Q: What does vdW-DF-cx give for Ba₂IrZnO₆ in Fm3̄m, no. 225 (under biaxial strain of +2% in the (001) plane) (remark: not the ground state)?
A: The density of states N(E) averaged over approximately E_F ± 0.2 eV is 0.412 states/eV per atom, the spin polarization near the Fermi level is 26.59 % and the maximum atom-resolved spin moment is 1.217 μB.

Task: estimate the LDA result for Ag₂Ga₂S₃Te in C2, no. 5 (under biaxial strain of +1.5% in the (001) plane).
Answer: E_strained − E_unstrained 2.475 meV atom⁻¹ and ⟨σ_∥⟩ (tension positive) 1.183 GPa

Q: What does r2SCAN+rVV10 give for Hf₃VCN₂ in I4mm, no. 107?
A: The formation energy per atom is -1.24 eV/atom.

Q: What does HSE06 give for W₃Mo₃Ru₂ in P4̄m2, no. 115?
A: The formation energy per atom is 0.34 eV/atom.